First-principles data

orthorhombic Sn2F3I (Cmcm) was studied in r²SCAN, where its frequency of the lowest Γ-point optical mode (negative values denote imaginary frequencies) equals -39.50 cm-1, its direction-averaged optical dielectric constant equals 4.570 and its isotropically averaged refractive index n(λ → ∞) equals 2.138.
trigonal GaAl3N2As2 (P3m1) was studied in HSE, where its frequency of the lowest Γ-point optical mode (negative values denote imaginary frequencies) equals 57.46 cm-1.
In2PSb (C2/m) was studied in SOGGA11, where its frequency of the lowest Γ-point optical mode (negative values denote imaginary frequencies) equals 90.26 cm-1.
L10 CoPt (uniaxial strain ∥ [110]: +1.2%) was studied in MACE-MPA-0 (machine-learned potential), where its frequency of the lowest Γ-point optical mode (negative values denote imaginary frequencies) equals 142.3 cm-1.